Simulation summary

zinc-blende GaAs, tungsten interstitial, charge +3, spin 3/2, about Td symmetry, nucleus: Ga with 4 As at 2.37 to 2.53 Å and 1 W at 2.69 Å, 2.69 Å from the atom with the most spin, mean of 4 alike
functional: PBEsol on HSE06 geometries
remark: the isotropic part lacks core polarization
⁶⁹Ga isotropic hyperfine coupling: -20.7 MHz
dipolar hyperfine coupling T(⁶⁹Ga) (A∥ = A_iso + 2T): -0.25 MHz

zinc-blende GaP, complex formed by tellurium at the phosphorus position and a gallium vacancy, charge -1, spin 1/2, about Cs symmetry, nucleus: Ga with 4 P at 2.33 to 2.39 Å, 5.88 Å from the atom with the most spin, mean of 2 alike
functional: DD-PBE0 on HSE06 geometries
remark: the isotropic part lacks core polarization
⁶⁹Ga isotropic hyperfine coupling: 18.8 MHz
dipolar hyperfine coupling T(⁶⁹Ga) (A∥ = A_iso + 2T): 3.85 MHz

β-Ga2O3 in C2/m, Be on Ga's site, charge +1, spin 1, on the Ga site with 4 O at a mean 1.84 Å, about C1 symmetry, nucleus: Ga with 4 O at 1.81 to 1.93 Å, 3.37 Å from the atom with the most spin
functional: r²SCAN on HSE06 geometries
remark: a lower, rearranged state exists; the isotropic part lacks core polarization; in a test radical the isotropic part was over 25% off the all-electron value
⁶⁹Ga isotropic hyperfine coupling: -33.9 MHz
dipolar hyperfine coupling T(⁶⁹Ga) (A∥ = A_iso + 2T): -0.63 MHz

wurtzite GaN in P6_3mc, complex formed by indium at the gallium position and a gallium vacancy, charge -1, spin 1, about Cs symmetry, nucleus: Ga with 4 N at 1.92 to 1.95 Å, 1.92 Å from the atom with the most spin, mean of 2 alike
functional: r²SCAN on HSE06 geometries
remark: the isotropic part lacks core polarization; in a test radical the isotropic part was over 25% off the all-electron value
⁶⁹Ga isotropic hyperfine coupling: -51.2 MHz
dipolar hyperfine coupling T(⁶⁹Ga) (A∥ = A_iso + 2T): 0.55 MHz

zinc-blende Si0.5Ge0.5 in F-43m, complex formed by gallium at the silicon position and a silicon vacancy, an ordered alloy, charge 0, spin 1/2, about C1 symmetry, nucleus: Ga with 4 Ge at 2.42 to 2.56 Å, part of the defect, 4.38 Å from the atom with the most spin
functional: HSE06
remark: rough, as it's sensitive to the k-mesh; the isotropic part lacks core polarization
⁶⁹Ga isotropic hyperfine coupling: -9.21 MHz
dipolar hyperfine coupling T(⁶⁹Ga) (A∥ = A_iso + 2T): 1.98 MHz

Si-I, complex formed by substitutional gold and substitutional gallium, charge 0, spin 1, about C3v symmetry, nucleus: Ga with 3 Si at 2.39 Å and 1 Au at 2.66 Å, part of the defect, 2.66 Å from the atom with the most spin
functional: PBEsol on HSE06 geometries
remark: the ground state is unsure; the isotropic part lacks core polarization
⁶⁹Ga isotropic hyperfine coupling: -15.4 MHz
dipolar hyperfine coupling T(⁶⁹Ga) (A∥ = A_iso + 2T): -2.24 MHz